Calculated properties

hexagonal gallium(III) nitride, (V_N + Fe_Ga) complex, charge 0, spin 2, about Cs symmetry, nucleus: Ga with 4 N at 1.95 Å, 3.22 Å from the atom with the most spin; HSE06 (remark: the isotropic part lacks core polarization); Fermi contact term for ⁶⁹Ga: 10.7 MHz; b(⁶⁹Ga) (axial hf term, A∥ = a + 2b): 0.98 MHz